Calculated properties

[r²SCAN+rVV10] amorphous GeO2, reaction Ge-O + HBr → Ge-Br + H-O of one molecule with one Ge-O bond, at one 1.75 Å bond picked for a low transition state, with the attacked Ge bonded to 4 O, and the leaving O to 2 Ge at an angle of 127° to the bond, before the molecule comes (remark: a learned potential made the glass): net Bader charge of the germanium atom under attack = 2.51 e, leaving O Bader charge = -1.24 e
[binary-encounter-Bethe (BEB) theory on G0W0 levels//ωB97X-D3(BJ)] gaseous W(vinyl)Cl5, name: pentachloro(vinyl)tungsten (remark: not checked against measurements): total electron-impact ionization cross section at 12 eV = 0.779 Å², total electron-impact ionization cross section at 15 eV = 4.26 Å², total electron-impact ionization cross section at 20 eV = 11.1 Å², total electron-impact ionization cross section at 30 eV = 20.0 Å², total electron-impact ionization cross section at 50 eV = 26.6 Å², total electron-impact ionization cross section at 70 eV = 27.7 Å²
[r²SCAN with HSE06 band edges + a polaron self-interaction correction] Al8SbAs7 in F-43m, interstitial P, an ordered alloy, in the growth that favours it most, with chemical potentials relative to the elements of -0.95 eV for P (remark: a lower state may be missing; not checked against measurements): energy of formation for net charge 0 with the electron chemical potential at the VBM = 3.88 eV, formation energy (EF = Eg/2) = 3.88 eV
[RPBE on rescaled r²SCAN geometries] tantalum in No. 229, S at an interstitial site, most stable site, S next to 6 Ta, S taken from S2 gas (remark: not checked against measurements): dissolution energy neglecting zero-point vibrations = -0.49 eV, solution energy including r2SCAN zero-point energy = -0.43 eV
[RPBE] lithium fluoride in No. 225, in shear on (110) along [1-10], other stresses relaxed: true shear stress at a shear strain of 1.4% = 0.33 GPa, true shear stress at a shear strain of 3.5% = 0.80 GPa, true shear stress at a shear strain of 7% = 1.54 GPa, true shear stress at a shear strain of 10.5% = 2.15 GPa
[a mean-field microkinetic model on rev-vdW-DF2 (worse than guessing on published processes)] thermally activated atomic layer deposition of Mo5Si3 on the Si termination of Mo5Si3(110) by alternating exposure to Mo[N(CH3)2]4 and then SiH2Cl2, doses: 10 Pa for 2 s then 100 Pa for 10 s, with 5 s purges (remark: this model missed its lab check; growth from the precursor alone may be false; the model has no sink for the precursor's carbon, so any that stays limits growth; some by-products' volatility is assumed; self-limited growth, off the film's composition, with solid C favoured; the precursor alone deposits more if its residues can form a compound): net per-cycle Mo growth at 300 °C = 0.22 atoms/nm², net per-cycle Si growth at 300 °C = 0.43 atoms/nm², net per-cycle Mo growth at 400 °C = 3.7 atoms/nm², net per-cycle Si growth at 400 °C = 7.4 atoms/nm²
[DFT (r2SCAN)] CuAu-I ordered In0.5Ga0.5As, complex formed by a missing In atom and As-site S, In and Ga in alternate (001) planes (the real alloy is mostly random), charge -2, Cs symmetry, atom: the defect's S, with 2 Ga and 1 In as neighbours: highest single-atom vibrational wavenumber with all other atoms frozen = 256 1/cm, second-highest vibrational wavenumber from the single-atom partial Hessian (all other atoms frozen) = 242 1/cm, Einstein-oscillator wavenumber ν̃_E for one atom vibrating along its axis of smallest force constant in an otherwise rigid lattice = 175 1/cm
[LDA + Landauer transport] Co solute at the fcc Cu Σ7 (321)[-111] STGB, substituting for Cu, 1.05 solute atoms per nm² (remark: the same calculation in r2SCAN missed its lab check on pure metals' clean boundaries; the solute hardly binds there; the solute's site lies off the boundary plane; the functionals differ widely on the added resistance; what a magnetic solute adds depends strongly on the functional; may not be converged): increase in resistance-area product over the clean boundary = 0.098 fΩ m², specific resistance = 0.250 fΩ m², mean electron reflectance = 22.2 %, conductance per area from the Landauer formula = 0.8916 ×10¹⁵ S/m²
[PBE0-D3(BJ)//ωB97X-D3(BJ)] the product complex of the gas-phase protolysis Ru(MeCp)2 + N2H4 → Ru(NH2NH)(MeCp) + MeCpH, singlet; MeCpH: 1-methylcyclopentadiene (remark: not checked against measurements): enthalpy relative to the separated reactants at 298 K = 112.0 kJ/mol
[ωB97M-V/SMD//B3LYP-D4] B–O bond cleavage in B(OH)2-OSi(OH)3 (a borosilicate glass cluster model) by HF in aqueous solution, 6 further explicit waters, etchant at 1 mol/L, an alternative to the lowest path found, associative path (remark: this method missed its lab check): Gibbs free energy barrier at 25 °C (largest rise from the reactants or any preceding minimum) = 40.0 kJ/mol
[rev-vdW-DF2] CH3F adsorbed on Si-terminated ZrSi2(021) (axes c < a < b): smallest bond length between F of the adsorbate and Zr of the surface = 2.55 angstrom, length of the longest C-H bond within the adsorbed species = 1.10 angstrom, adsorbate C–F bond length = 1.43 angstrom
[r²SCAN+rVV10] amorphous Si46N32C26H28 (SiCN:H, [H] = 21 at.%), reaction Si-C + H2 → Si-H + H-C of one molecule with one Si-C bond, at one 2.09 Å bond picked for a low transition state, with the attacked Si bonded to 2 N and 2 C, and the leaving C to 1 H and 3 Si at angles of 101°, 111° and 129° to the bond, in the product (remark: the glass is a bond-switching model): net Bader charge of the silicon atom under attack = 2.93 e, leaving C Bader charge = -1.46 e, Bader charge on the attacking H atom of the molecule = -0.67 e, Bader charge on the transferred H atom = 0.09 e